DFT results

Compound; Symmetry; Functional; Shear elastic modulus [GPa]; E [GPa]
Ti2CuSn4; P4/mbm, #127; DFT-r2SCAN; 37; 94